First-principles data

## clean Au(111), surface Au atom (bonded to 9 Au, and to N of the adsorbate; 0.2 Å above the adsorbate-free surface's top heavy atom; one of 2 alike) beside the adsorbed product of the step SiMe3(NMe2) → SiMe3* + NMe2*, coverage 0.86 per nm²
r²SCAN+rVV10 results
remark: the real surface's full reconstruction is left out; the product may have lower forms
shortest Au-Au bond distance: 2.89 Å
longest Au-Au bond distance: 3.10 Å
Au–N bond length to the adsorbate: 2.27 Å